Compound	Space group	Method	Plasma frequency ω_p [eV]	r.m.s. Fermi speed [×10⁵ m/s]	Product of electrical resistivity ρ and carrier mean free path λ [×10⁻¹⁶ Ω m²]	Minimum unscreened plasma frequency [eV]	Maximum plasma energy ħω_p [eV]	ρ_0λ along the best axis [×10⁻¹⁶ Ω m²]
MgIrSb	Pnma	r²SCAN	4.44	6.07	16.7	4.28	4.60	14.6